First-principles data

hydroxylated monoclinic ZrO2(-111) slab with 2.3 terminal OH, 2.3 bridging OH and 2.3 H2O per nm² of surface, etch step HBr(g) → Br (on 1 Zr) + H (on 1 O) (HBr splitting its H-Br bond, starting over Zr and O), simulation box with 1.33 nm² in-plane area
functional: RPBE//r2SCAN+rVV10
remark: not checked against measurements
initial-state adsorption energy E_ad (negative for binding): 0.14 eV
ΔE (separated reactants → product): -0.76 eV
lowest-energy-product ΔE for the same dissociation, from separated reactants, bonding may differ from the equation: -0.82 eV

CH3CH(CH2)NCCH3 adsorbed on the Co/Si-terminated CoSi2(110) surface
functional: RPBE//rev-vdW-DF2
remark: the same calculation in rev-vdW-DF2 missed its lab check
formation energy taking CH4(g), NH3(g) and H2(g) as reference states: 5.56 eV